Calculated properties

SnNbTiHf [#99] | PET-MAD-S 1.6 (machine-learned potential) | formation energy -0.24 eV atom⁻¹
GaAlCoY [#36] | PET-OMat-S (machine-learned potential) | formation energy -0.54 eV atom⁻¹
Zr2InTe4 [P2/m] | MACE-MPA-0 (machine-learned potential) | formation energy -0.79 eV atom⁻¹
Sr2TeI2 [R-3m] | MACE-MPA-0+D3(BJ) (machine-learned potential) | formation energy -1.93 eV atom⁻¹
MoW$_2$S$_4$Te$_2$ [#8] | rev-vdW-DF2 | formation energy -0.67 eV atom⁻¹
Ag3BiSe4 [C2/m] | OFR2 (remark: doubtful: it includes the strain energy of another functional's geometry) | formation energy -0.18 eV atom⁻¹
CoWGe [#62] | DFT (PBEsol) | formation energy -0.08 eV atom⁻¹
BeCd$_2$Mg$_3$Se$_6$ [#156] | DFT-LDA | formation energy -0.88 eV atom⁻¹